* orthorhombic YPdAs in Pnma, No. 62: PET-OMAD-S (machine-learned potential) volume 18.7 Å³ per atom
* cubic Ga3BN4 in P-43m, No. 215: r²SCAN calculated band gap 2.92 eV